## Pt4Ti3PdSi2Ge2 in I4mm
GGA-PBEsol results
calculated bandgap energy: 0.00 eV

## YSc2AlInN5 in C2/m
HSE06 hybrid DFT results
calculated bandgap energy: 2.15 eV

## Au3Ag8, (100) surface slab, ≈9-Å-thick layer, film plane {510} in the underlying cubic frame, outermost Ag exchanged for Pd
HSE06 hybrid DFT results
calculated bandgap energy: 0.00 eV

## ordered Sr0.8Ca0.2O in I4/m, (001) surface plane, slab thickness = 7.6 Å
r2SCAN meta-GGA results
VBM depth below vacuum: 3.80 eV

## PbZnSeTe in P3m1, sheet, 3 layers
SOGGA results
conduction-band effective mass: 0.19 m₀

## Zr2PtPdCu2In2 in P-4m2, neutral In vacancy, 32-atom cell, from the pure elements
DFT-LDA results
remark: doubtful: it includes the strain energy of another functional's geometry
defect formation enthalpy ΔHf: 1.74 eV

## Y6Mn2Al2PS13 in P1
DFT-LDA results
remark: not the ground state; doubtful: the moment doesn't fit the electron count, so bands are partly filled on this k-mesh
largest on-site spin moment: 3.661 Bohr magnetons

## CoPd2 in C2/m, (001) surface plane, slab thickness = 17.8 Å
HSE06 hybrid DFT results
electronic DOS in a window of about ±0.2 eV centered on the Fermi energy: 0.277 states/eV per atom
electron spin polarization in an energy window around EF: -27.55 %
largest on-site spin moment: 2.452 Bohr magnetons

## ScTi2N2 in Immm, (010) surface plane, slab thickness = 8.2 Å
MACE-MPA-0 (machine-learned potential) results
surface formation energy: 1.79 J/m^2

## NaGaGeO4 in I-4, Cd-for-Ga substitution, 1 out of 5
DD-RSH-CAM results
remark: doubtful: the run may have ended in a false, metastable or unconverged electronic or spin state
calculated widest band gap in the vicinity of the Fermi level: 4.440 eV
calculated HOMO-LUMO energy gap ΔEHL: 0.000 eV
largest on-site spin moment: 0.258 Bohr magnetons

## MgMoN2 in P63/mmc
DFT-LDA results
calculated widest band gap in the vicinity of the Fermi level: 0.810 eV
calculated HOMO-LUMO energy gap ΔEHL: 0.810 eV

## Sc2IrO6 in P42/mnm
TM results
remark: doubtful: it includes the strain energy of another functional's geometry
formation enthalpy: -2.22 eV per atom

## CaGe2O5 in P-1, C substituting for O (site 4 of 5), 10% C
r2SCAN meta-GGA results
total spin magnetic moment of the cell: 2 Bohr magnetons

## In5Ga2Sb7 in I-4m2, S-for-Sb substitution (site 3 of 4), 1 out of 14
GGA-PBEsol results
energy of substitution: -0.24 eV

## Sr4Ag in I4/m, (001) surface plane, slab thickness = 4.0 Å
r2SCAN+D3(BJ) results
remark: doubtful
electronic DOS in a window of about ±0.2 eV centered on the Fermi energy: 0.740 states/eV per atom

## Cd3SSeTe in Cc, (010) surface plane, slab thickness = 7.5 Å
PET-OMat-S (machine-learned potential) results
surface formation energy: 0.21 J/m^2